Computed values

We ran r2SCAN + SOC on GaCrV3Se8 (R3m) and found that its orbital magnetic moment of chromium with spins along c is -0.004 μB and its Cr orbital moment for magnetization along the a axis is -0.004 μB. When Ni2FeSe4 (C2/m) is calculated with r2SCAN + SOC, the Ni orbital magnetic moment (spin quantization axis along [1 −0.06 −0.14]) is 0.051 μB, the Fe orbital magnetic moment (spin quantization axis along [1 −0.06 −0.14]) is 0.086 μB, the Ni orbital magnetic moment (spin quantization axis along [0 1 −0.02]) is 0.051 μB and the Fe orbital magnetic moment (spin quantization axis along [0 1 −0.02]) is 0.075 μB. We ran r2SCAN + SOC on MnPt2Zn2 (Cmmm) and found that its magnetic anisotropy constant K is 0.79 MJ/m³ and its magnetocrystalline anisotropy energy is 0.36 meV per magnetic atom. When Ba4Pd3Au (Pmm2) is calculated with r2SCAN, the EFG tensor eigenvalue Vzz for Au is 20.0 ×10²¹ V/m², the Au quadrupolar asymmetry parameter ηQ is 0.29, the Au NQCC (absolute value) is 264 MHz and the highest ν_NQR(Au) is 134 MHz. We ran r2SCAN with HSE06's shift on Sb-Se-Te glass (33 at.% Se and 20 at.% Te, balance Sb) (remark: a learned potential made the glass; this method failed a lab check: Tauc gap, between like materials) and found that its calculated Tauc optical gap is 0.873 eV. We ran r2SCAN+rVV10 on the 193Ir Mössbauer spectrum of IrNb4Se10 (P-1) and found that its Mössbauer quadrupole splitting of iridium is -2.14 mm/s, its EFG tensor eigenvalue Vzz for Ir is -12.5 ×10²¹ V/m² and its Ir quadrupolar asymmetry parameter ηQ is 0.82. When HfAu6Al (C2/m) is calculated with r2SCAN, the Hf quadrupolar asymmetry parameter ηQ is 0.44. We ran r2SCAN + SOC on K4EuP2S8 (Ibam) and found that its orbital magnetic moment of europium with spins along the b axis is -0.040 μB and its orbital magnetic moment of europium with spins along c is -0.040 μB. When Li3Bi3NpS8 (R-3m) is calculated with r2SCAN, the formation energy per atom is -1.05 eV atom⁻¹. When La2IrGa10 (I4/mmm) is calculated with r2SCAN, the EFG tensor eigenvalue Vzz for Ir is 5.39 ×10²¹ V/m² and the Ir quadrupolar asymmetry parameter ηQ is 0.00. We ran r2SCAN + SOC on Gd2Mn3Sb4S12 (P-1) and found that its Gd orbital magnetic moment (spin quantization axis along [0.03 0.32 1]) is 0.016 μB and its Gd orbital magnetic moment (spin quantization axis along [0.11 1 −0.16]) is 0.019 μB. When α-strontium monouranate is calculated with GW (G0W0 from r2SCAN), the calculated electronic band gap is 3.22 eV. When LaPt2CuAl (I-4m2) is calculated with r2SCAN, the EFG tensor eigenvalue Vzz for Pt is -21.2 ×10²¹ V/m² and the Pt quadrupolar asymmetry parameter ηQ is 0.21. We ran r2SCAN+U shifted to the HSE06 gap on YVO3 (P2_1/c) and found that its long-wavelength index of refraction is 2.15, its ε∞ is 4.62, its refractive index at a wavelength of 589 nm is 2.23, its zero-frequency electronic birefringence Δn(0) is 0.102, its birefringence at a wavelength of 589 nm is 0.180 and its Abbe number Vd is 14. When Ba2Mg6RhZn (R-3m) is calculated with r2SCAN, the ⟨q_Bader⟩(Ba) is 1.07 e, the ⟨q_Bader⟩(Mg) is 1.03 e, the ⟨q_Bader⟩(Rh) is -4.70 e and the ⟨q_Bader⟩(Zn) is -3.61 e. We ran r2SCAN+U on Rb4LaNp3O12 (C2/m) and found that its distance to the convex hull is 16 meV/atom. When Tl3U3VS8 (R-3m) is calculated with HSE06, the calculated electronic band gap is 0.56 eV. We ran HSE06 + SOC on the GaN/Ga0.875In0.125N heterojunction, pseudomorphic on GaN(0001) (remark: this method failed a lab check: barrier for holes) and found that its valence band step from Ga0.875In0.125N to GaN is -0.154 eV. We ran r2SCAN + SOC on Ca2CuZn2P3 (P63/mmc) (remark: The undoped crystal's own electrons and holes change the coefficient by 10 μV/K or more up to 10¹⁹ per cm³ at 600 K and up to 10¹⁹ at 900 K, and the second set's often at heavier doping and lower temperature too. Those values hang on the gap, and on giving electrons and holes the same relaxation time. r2SCAN usually makes a gap too narrow. HSE06 gives these bands a gap of 0.88 eV) and found that its intrinsic σ/τ along c at room temperature is 0.00058 ×10¹⁸ per Ω m s and its intrinsic σ/τ along c at 600 K is 0.083 ×10¹⁸ per Ω m s. When TaCrIr2 (P4/mmm) is calculated with r2SCAN, the EFG tensor eigenvalue Vzz for Ir is 4.73 ×10²¹ V/m², the Ir quadrupolar asymmetry parameter ηQ is 0.74, the Ir NQCC (absolute value) is 93.3 MHz and the highest ν_NQR(Ir) is 50.7 MHz. We ran r2SCAN on the 197Au Mössbauer spectrum of Sr2Pd4AuGe3 (P-4m2) and found that its Mössbauer quadrupole splitting of gold is 0.80 mm/s, its EFG tensor eigenvalue Vzz for Au is 7.55 ×10²¹ V/m² and its Au quadrupolar asymmetry parameter ηQ is 0.00. We ran r2SCAN+rVV10 on a HoAs (100) [Fm-3m]/B4C (010) [Cm] stack and found that its interface dipole potential is -1.12 eV. When V (110) in contact with Mo2C (101) is calculated with r2SCAN+rVV10, the film–substrate separation is 1.55 angstrom. When CuAuSi2 (P2/m) is calculated with r2SCAN, the EFG tensor eigenvalue Vzz for Au is 46.2 ×10²¹ V/m² and the Au quadrupolar asymmetry parameter ηQ is 0.13. We ran r2SCAN+rVV10 on a NdTe (100) [Fm-3m]/SiO2 (001) [P4_12_12] stack and found that its interface dipole potential is -0.23 eV. When Pd4Pt4Au (I4/mmm) is calculated with r2SCAN + SOC, the magnetic anisotropy constant K is -1.13 MJ/m³ and the magnetocrystalline anisotropy energy is -0.12 meV per magnetic atom. When Ba6PdIn (C2/m) is calculated with r2SCAN+rVV10, the In NQCC (absolute value) is 129 MHz and the highest ν_NQR(In) is 21.5 MHz. When a Fe-on-Hf substitution in Ba2HfTiO6 (P4mm) (in the growth environment that most promotes this defect) is calculated with r2SCAN with HSE06 band edges, the formation energy (EF = Eg/2) is 0.11 eV. When Zr3TiCo8 (R3m) is calculated with r2SCAN + SOC, the orbital magnetic moment of titanium with spins along c is -0.036 μB and the Ti orbital moment for magnetization along the a axis is -0.034 μB. When NaTa3N5 (Cmcm) is calculated with HSE06 + SOC, the intrinsic Seebeck coefficient at room temperature is 4 μV/K. When CaAu2Zn10 (Fmmm) is calculated with r2SCAN, the Au NQCC (absolute value) is 184 MHz and the highest ν_NQR(Au) is 92.2 MHz. We ran GW (G0W0 from HSE06) on AgCuHgGeTe4 (I-4) and found that its calculated Eg^dir is 0.32 eV.